Simulation summary

crystal  symmetry  case  method  remark  result
trigonal NbW2MoTe8  P3m1, trigonal  -  r²SCAN  -  density of states within about 0.4 eV of the Fermi energy 0.300 states/eV per atom
cubic Ti4Au4AlTl3  P-43m, cubic  -  r²SCAN  -  conduction-band effective mass 0.77 m0
monoclinic InSb5Se4Te5  Cm, monoclinic  freestanding sheet, number of layers: 2  sX-LDA  doubtful  electron affinity χ 4.64 eV
HfPd3  -  (0001) thin film, ≈12-Å-thick layer  HSE06  -  calculated electronic band gap 0.00 eV
tetragonal MgPd2Zn(1 1 0)  P4/mmm, tetragonal  t_film = 8.3 Å  LDA  -  electron work function 4.10 eV
tetragonal TiTa  P4/mmm, tetragonal  -  r²SCAN  -  cell volume per atom 17.6 Å3/atom
TiNbO4  -  (110) thin film, t_film ≈ 7 Å, surface ∥ parent {100}_tet  LDA  -  density of states within about 0.2 eV of the Fermi energy 0.343 states/eV per atom
cubic RuPdGa2  Fm-3m, cubic  neutral antisite Pd on the Ga sublattice (Pd_Ga), simulation box of 32 atoms  r²SCAN  -  average outward displacement of the defect's nearest neighbors 0.089 Å; max. displacement of host atoms 0.097 Å
tetragonal BaMnIrAs2  I-4m2, tetragonal  -  HSE06  not the ground state  calculated electronic band gap 0.00 eV
YGaF6  Fm-3m  neutral F vacancy, 32-atom cell  r2SCAN+rVV10  -  total spin moment per cell 1 μB; maximum local spin moment 0.153 μB
luzonite Cu3AsS4  -  -  mBEEF  -  density of states within about 0.4 eV of the Fermi energy 0.176 states/eV per atom
orthorhombic Hf4Zr3Ti(0 1 0)  Pmn21, orthorhombic  t_film = 12.6 Å  PBEsol  -  surface energy 2.04 J/m2
monoclinic AuAsTe(0 1 0)  Cm, monoclinic  t_film = 4.0 Å  PBEsol  -  mean distance to the closest neighbouring atom 2.485 Å; extent of the slab's atomic coordinates along the surface normal 2.814 Å; minimum interatomic distance 2.464 Å
Pt2Pd2Ni5  C2/m  (100) surface, 10.4 Å film  optPBE-vdW  -  calculated electronic band gap 0.00 eV
UAl4  Imma  -  SevenNet-l3i5 (machine-learned potential)  not the ground state  cell volume per atom 18.7 Å3/atom
kesterite Cu2ZnSnSe4  I-4  S substituting for Se, 1 in 20  WC  doubtful: it includes the strain energy of another functional's geometry  substitution energy -0.49 eV
orthorhombic SrGa4O7  Pmn21, orthorhombic  neutral vacant Ga site (Vac_Ga) (site 1 of 2), simulation box of 48 atoms  PBEsol0  doubtful  calculated width of the largest electronic gap close to E_F 3.381 eV
tetragonal YRhAu2(1 0 0)  I-4m2, tetragonal  t_film = 6.2 Å  PBEsol  -  electron work function 3.91 eV
BaPdCuSb2  P4/nmm  -  HSE06  -  density of states within about 0.4 eV of the Fermi energy 0.330 states/eV per atom
In5Al3P7As  R3m  neutral As-on-P antisite (site 2 of 7), 64-atom cell, from the pure elements  PET-OMat-S (machine-learned potential)  -  formation energy E_f 0.22 eV
trigonal W3Se2Te4  P3m1, trigonal  N dopant on a Se site (N_Se) (site 2 of 2), substitution level 1/8  MACE-MPA-0 (machine-learned potential)  doubtful: it includes the strain energy of another functional's geometry  substitution energy 1.79 eV
V4Ru4Ir5  I4/m  (100) surface, 9.7 Å film  r2SCAN+SOC  doubtful: it includes the strain energy of another functional's geometry  surface energy 3.31 J/m2
tetragonal V3Mo2Rh(1 1 0)  P4/mmm, tetragonal  t_film = 4.3 Å  HSE06  -  electron work function 4.48 eV
zinc-blende ZnSe  -  Te dopant on a Se site (Te_Se), substitution level 1/16  LDA  doubtful: it includes the strain energy of another functional's geometry  substitution energy 0.69 eV